Computed values

- Tl2AlGaS4 (I-42m, tetragonal): HSE06 hybrid DFT calculated band gap 0.00 eV
- CaYPd4Ga2 (P-6m2, hexagonal): LDA (VWN) calculated band gap 0.00 eV
- LiMoOsAl (F-43m, cubic), +1.2% biaxial strain in the (001) plane: PBEsol+DMFT calculated band gap 0.00 eV
- La4Se3OAt4 (Cm): HSE06+D3(BJ) calculated band gap 2.70 eV
- Sn3TeS2Se3 (P3m1, trigonal), on the lattice of Pt3TeS2Se3: DFT-LDA calculated band gap 0.00 eV
- NaSbO2 (C2/c, monoclinic): DFT-LDA calculated band gap 1.54 eV
- Rb2KCl3 (P-3m1): GGA-PBEsol calculated band gap 4.94 eV
- Ba4CaTe5 (I4/mmm): DD-RSH-CAM calculated band gap 2.62 eV